Calculated properties

Compound & System & Functional & Remark & Hole conductivity effective mass (directional harmonic mean) [m_0] \\
\hline
2H-WTe2 & under 1 GPa & LDA & doubtful & 1.268 \\